1. non-crystalline HfO2 with 6.7 surface OH groups per square nanometer, bis(cyclopentadienyl)dihydridomolybdenum adsorbed, simulation cell cross-section 1.19 nm²: HSE06-D3(BJ)//r2SCAN+rVV10 (remark: not checked against measurements; one patch of a glass that a learned potential made) energy change on adsorption of the intact molecule (negative if bound) -1.61 eV